First-principles data

Q: What does RPA@r2SCAN give for Ir3Si4 (R-3m) (remark: doubtful: it includes the strain energy of another functional's geometry)?
A: The E_form is -0.46 eV per atom.

Q: What does GGA-PBEsol give for HfBi (P2₁3, #198)?
A: The E_form is -0.26 eV per atom.

Task: estimate the GGA-PBEsol result for RhCo₄Ni (P3m1, #156).
Answer: E_form 0.06 eV per atom

Task: estimate the HSE06 result for Cd₃PtAu₂ (P4/mmm, #123) (remark: doubtful: it includes the strain energy of another functional's geometry).
Answer: E_form -0.26 eV per atom

Task: estimate the GGA-PBEsol result for CeRuFe (Imma).
Answer: E_form -0.20 eV per atom

Task: estimate the MACE-MPA-0 (machine-learned potential) result for USn (P6₃/mmc, #194).
Answer: E_form 0.30 eV per atom

Q: What does vdW-DF-cx give for Ca₄ZnTe₅ (R3̄m, #166) (remark: doubtful: it includes the strain energy of another functional's geometry)?
A: The E_form is -1.41 eV per atom.

Q: What does MS0 give for CuSbF₆ (P3m1, #156) (remark: doubtful: it includes the strain energy of another functional's geometry)?
A: The E_form is -1.96 eV per atom.

Q: What does SevenNet-l3i5+D3(BJ) (machine-learned potential) give for BaAl₂ZrO₆ (R32, #155)?
A: The E_form is -2.94 eV per atom.

Task: estimate the MACE-MPA-0 (machine-learned potential) result for Zr₂PbB (R3̄m, #166).
Answer: E_form -0.48 eV per atom

Task: estimate the vdW-DF2 result for TiTa₅Al₂ (P4̄m2, #115).
Answer: E_form -0.12 eV per atom

Q: What does GGA-PBEsol give for Mn₂CrTiS₆ (R3, #146) (remark: not the ground state)?
A: The E_form is -0.85 eV per atom.